{"compound": "PtBr4", "space_group": "P2/c", "method": "r2SCAN+rVV10 shifted to the HSE06 gap", "refractive index at 589 nm (along b)": 3.58, "refractive index at 589 nm (at 36° from c)": 3.62, "refractive index at 589 nm (at 19° from a)": 4.08}
{"compound": "orthorhombic ThCuNaTe3", "space_group": "#63", "method": "r2SCAN+rVV10 shifted to the HSE06 gap", "refractive index at 589 nm (along a)": 3.45, "refractive index at 589 nm (along b)": 3.34, "refractive index at 589 nm (along c)": 3.52}
{"compound": "KTa5O13", "space_group": "Pbcm", "method": "r2SCAN shifted to the HSE06 gap", "refractive index at 589 nm (along a)": 2.10, "refractive index at 589 nm (along b)": 2.12, "refractive index at 589 nm (along c)": 2.08}
{"compound": "orthorhombic RbB3O5", "space_group": "#19", "method": "r2SCAN shifted to the HSE06 gap", "refractive index at 589 nm (along a)": 1.54, "refractive index at 589 nm (along b)": 1.58, "refractive index at 589 nm (along c)": 1.54}
{"compound": "rhombohedral ZnFr4P2", "space_group": "#166", "method": "r2SCAN+rVV10 shifted to the HSE06 gap", "refractive index at 589 nm (across c)": 2.92, "refractive index at 589 nm (along c)": 3.05}
{"compound": "monoclinic Cs3VO8C", "space_group": "#8", "method": "r2SCAN shifted to the HSE06 gap", "refractive index at 589 nm (nearly perpendicular to the bc plane)": 1.70, "refractive index at 589 nm (along b)": 1.71, "refractive index at 589 nm (at 3° from c)": 1.73}
{"compound": "monoclinic ScBiGeO5", "space_group": "#15", "method": "r2SCAN shifted to the HSE06 gap", "refractive index at 589 nm (at 8° from a)": 2.14, "refractive index at 589 nm (along b)": 2.18, "refractive index at 589 nm (nearly perpendicular to the ab plane)": 2.18}
{"compound": "alpha-PbNiSe2O6", "method": "r2SCAN+U shifted to the HSE06 gap", "refractive index at 589 nm (along a)": 2.05, "refractive index at 589 nm (along b)": 2.16, "refractive index at 589 nm (along c)": 2.11}
{"compound": "monoclinic BiSbI6", "space_group": "#5", "method": "r2SCAN shifted to the HSE06 gap + SOC", "refractive index at 589 nm (nearly perpendicular to the ab plane)": 3.32, "refractive index at 589 nm (at 5° from a)": 3.75, "refractive index at 589 nm (along b)": 3.75}
{"compound": "monoclinic CdCaSrO2Cl2", "space_group": "#8", "method": "r2SCAN shifted to the HSE06 gap", "refractive index at 589 nm (at 43° from c)": 1.82, "refractive index at 589 nm (along b)": 1.83, "refractive index at 589 nm (at 12° from a)": 1.85}
{"compound": "AlSb2Se2Cl4", "space_group": "P-1", "method": "r2SCAN+rVV10 shifted to the HSE06 gap", "refractive index at 589 nm (at 36° from a)": 2.41, "refractive index at 589 nm (at 36° from c)": 2.43, "refractive index at 589 nm (at 56° from b)": 3.46}
{"compound": "triclinic TcTl2BrCl6", "space_group": "#1", "method": "r2SCAN+rVV10 shifted to the HSE06 gap", "refractive index at 589 nm (at 7° from b)": 1.96, "refractive index at 589 nm (at 34° from a)": 2.49, "refractive index at 589 nm (nearly perpendicular to the ab plane)": 2.81}
{"compound": "RbCuRuCl6", "space_group": "C2", "method": "r2SCAN+rVV10 shifted to the HSE06 gap", "refractive index at 589 nm (along b)": 0.70, "refractive index at 589 nm (along a)": 0.42, "refractive index at 589 nm (perpendicular to the ab plane)": 1.85}
{"compound": "monoclinic Bi3ScSr3", "space_group": "#12", "method": "r2SCAN+rVV10 shifted to the HSE06 gap", "refractive index at 589 nm (at 23° from c)": 3.89, "refractive index at 589 nm (along b)": 4.33, "refractive index at 589 nm (at 31° from a)": 4.41}
{"compound": "rhombohedral HgK4P2", "space_group": "#166", "method": "r2SCAN+rVV10 shifted to the HSE06 gap", "refractive index at 589 nm (across c)": 2.25, "refractive index at 589 nm (along c)": 3.51}
{"compound": "monoclinic V(C4O4)F·2H2O", "space_group": "#14", "method": "r2SCAN+U+rVV10 shifted to the HSE06 gap", "refractive index at 589 nm (at 23° from a)": 1.57, "refractive index at 589 nm (along b)": 1.89, "refractive index at 589 nm (at 37° from c)": 2.07}
{"compound": "tetragonal NdPrS2F2", "space_group": "#99", "method": "r2SCAN shifted to the HSE06 gap", "refractive index at 589 nm (across c)": 2.49, "refractive index at 589 nm (along c)": 2.27}
{"compound": "trigonal KFeS2O8", "space_group": "#147", "experimental value": "KFeS2O8 (yavapaiite, C2/m): refractive index 1.684 (at 589 nm, middle principal value), refractive index 1.593 (at 589 nm, least principal value)", "method": "r2SCAN+U shifted to the HSE06 gap", "refractive index at 589 nm (across c)": 1.73, "refractive index at 589 nm (along c)": 1.74}
{"compound": "Tl2Ag2HgF6", "space_group": "C2/m", "method": "r2SCAN shifted to the HSE06 gap", "refractive index at 589 nm (along b)": 1.95, "refractive index at 589 nm (at 50° from c)": 1.99, "refractive index at 589 nm (at 23° from a)": 2.19}
{"compound": "monoclinic Ag2TeO4", "space_group": "#15", "method": "r2SCAN shifted to the HSE06 gap", "refractive index at 589 nm (along b)": 2.29, "refractive index at 589 nm (along c)": 2.29, "refractive index at 589 nm (along a)": 2.36}
{"compound": "tetragonal FeMnCoO4", "space_group": "#91", "method": "r2SCAN+U shifted to the HSE06 gap", "refractive index at 589 nm (across c)": 2.43, "refractive index at 589 nm (along c)": 2.16}
{"compound": "LiNbO3", "space_group": "R3m", "experimental value": "LiNbO3 (R3c): refractive index 2.2 (at 550 nm, along c, 300 K); LiNbO3 (trigonal 3m, R3c): refractive index 2.272 (in the basal plane)", "method": "r2SCAN shifted to the HSE06 gap", "refractive index at 589 nm (across c)": 2.16, "refractive index at 589 nm (along c)": 2.01}
{"compound": "hexagonal AcBr3", "space_group": "#176", "method": "r2SCAN+rVV10 shifted to the HSE06 gap", "refractive index at 589 nm (across c)": 1.99, "refractive index at 589 nm (along c)": 2.03}
{"compound": "monoclinic TiLaCsO4", "space_group": "#11", "method": "r2SCAN shifted to the HSE06 gap", "refractive index at 589 nm (along b)": 1.79, "refractive index at 589 nm (nearly perpendicular to the ab plane)": 1.81, "refractive index at 589 nm (at 5° from a)": 1.90}
{"compound": "C6H4O2NI", "space_group": "P21", "method": "r2SCAN+rVV10 shifted to the HSE06 gap", "refractive index at 589 nm (at 25° from c)": 1.81, "refractive index at 589 nm (along b)": 1.95, "refractive index at 589 nm (at 40° from a)": 2.16}
{"compound": "monoclinic V3P2O8", "space_group": "#14", "method": "r2SCAN+U shifted to the HSE06 gap", "refractive index at 589 nm (at 28° from a)": 1.76, "refractive index at 589 nm (at 27° from c)": 1.81, "refractive index at 589 nm (along b)": 1.82}
{"compound": "tetragonal Bi3Ba5F", "space_group": "#140", "method": "r2SCAN+rVV10 shifted to the HSE06 gap", "refractive index at 589 nm (across c)": 3.47, "refractive index at 589 nm (along c)": 4.05}
{"compound": "orthorhombic HfRb2SeS2", "space_group": "#63", "method": "r2SCAN+rVV10 shifted to the HSE06 gap", "refractive index at 589 nm (along a)": 2.14, "refractive index at 589 nm (along b)": 2.22, "refractive index at 589 nm (along c)": 2.37}
{"compound": "monoclinic SrTeO3·H2O", "space_group": "#14", "method": "r2SCAN+rVV10 shifted to the HSE06 gap", "refractive index at 589 nm (along a)": 1.76, "refractive index at 589 nm (along b)": 1.82, "refractive index at 589 nm (perpendicular to the ab plane)": 1.88}
{"compound": "orthorhombic Mo2DyKO8", "space_group": "#60", "method": "r2SCAN shifted to the HSE06 gap", "refractive index at 589 nm (along a)": 2.00, "refractive index at 589 nm (along b)": 2.00, "refractive index at 589 nm (along c)": 1.98}
{"compound": "triclinic Sr2P4O12·6H2O", "space_group": "#2", "method": "r2SCAN shifted to the HSE06 gap", "refractive index at 589 nm (nearly perpendicular to the bc plane)": 1.54, "refractive index at 589 nm (at 8° from c)": 1.54, "refractive index at 589 nm (at 15° from b)": 1.56}
{"compound": "monoclinic AcPm2K3Se6", "space_group": "#12", "method": "r2SCAN+rVV10 shifted to the HSE06 gap", "refractive index at 589 nm (perpendicular to the ab plane)": 2.28, "refractive index at 589 nm (along b)": 2.45, "refractive index at 589 nm (along a)": 2.45}